Computed values

| compound | space group | method | remark | result |
|---|---|---|---|---|
| HfO2(010) [Pbca] with a Cs2TeCl6(100) [Fm-3m] overlayer | - | r2SCAN+rVV10 | - | work of separation W_sep 0.366 J/m²; closest atomic contact across the interface 2.77 angstrom; interface dipole Δ -3.07 eV |
| 2D heterostructure SiH/InSe | - | r2SCAN+rVV10 | - | adhesion energy 7.88 meV/Å²; interlayer distance 2.74 angstrom; interface dipole Δ -0.00498 eV |
| SrCuAs(10-12) [P63/mmc] with a TaIrTe4(001) [Pmn21] overlayer | - | r2SCAN+rVV10 | this method failed a lab check: work of separation | work of separation W_sep 0.688 J/m² |
| P42/nmc HfO2(001) on F-43m CdSe(110), fit 2 | - | r2SCAN+rVV10 | - | work of separation W_sep 0.550 J/m²; closest atomic contact across the interface 2.26 angstrom; interface dipole Δ 0.0943 eV |
| In(101) on ZrO2(111) (baddeleyite structure) | - | r2SCAN+rVV10 | - | interfacial distance 2.23 angstrom |
| Rh2P(110) [Fm-3m] with an ErMg(110) [Pm-3m] overlayer | - | r2SCAN+rVV10 | - | work of separation W_sep 3.87 J/m²; closest atomic contact across the interface 2.74 angstrom; contact potential difference Φ(ErMg) − Φ(Rh2P) -1.22 eV |
| MoSi2-type FeAl2 | I4/mmm | r²SCAN | - | ρ_calc 4.82 g/cm^3; formation energy with respect to competing phases -22 meV atom⁻¹; cohesive energy 4.22 eV per atom; DOS at the Fermi level 0.01 per eV per atom |
| film of WC(10-10) [P-6m2] on SrTiO3(110) [Pm-3m] | - | r2SCAN+rVV10 with HSE06 band edges | this method failed a lab check: a barrier's change between two metals on one substrate | Φ_Bn 0.120 eV; Φ_Bp 3.22 eV |
| GaN(110) [F-43m] with a BaTiO3(110) [P4mm] overlayer | - | r2SCAN+rVV10 | - | work of separation W_sep 1.26 J/m²; closest atomic contact across the interface 1.93 angstrom; interface dipole Δ -1.35 eV |
| BAs(110) [F-43m] with a SiGe(110) [F-43m] overlayer | - | r2SCAN+rVV10 | - | work of separation W_sep 2.01 J/m²; closest atomic contact across the interface 2.02 angstrom; interface dipole Δ -0.603 eV |
| Ru(0001) [P63/mmc] with a V3Sn(110) [Pm-3n] overlayer, coincidence cell 3 | - | r2SCAN+rVV10 | - | work of separation W_sep 5.67 J/m²; closest atomic contact across the interface 2.30 angstrom; contact potential difference Φ(V3Sn) − Φ(Ru) -1.33 eV |
| Cu(111) on TiO2(101) (anatase structure) | - | r2SCAN+rVV10 with HSE06 band edges | - | Φ_Bn 0.209 eV |
| film of HfB2(0001) [P6/mmm] on Bi2TeO5(100) [Aem2] | - | r2SCAN+rVV10 with HSE06 band edges | this method failed a lab check: a barrier's change between two metals on one substrate | Φ_Bn 1.73 eV; Φ_Bp 1.36 eV |
| Ni3Sn4(100) [C2/m] with a Zn(0001) [P63/mmc] overlayer | - | r2SCAN+rVV10 | - | closest atomic contact across the interface 2.32 angstrom |
| CaTaB4 | Pbam | r²SCAN | - | net spin moment 0.00 Bohr magnetons per atom |
| B0.7Y0.3O1.5 in contact with GaN | - | r2SCAN with hybrid band edges | a learned potential made the glass; this method failed a lab check: barrier for electrons | electron injection barrier 3.40 eV |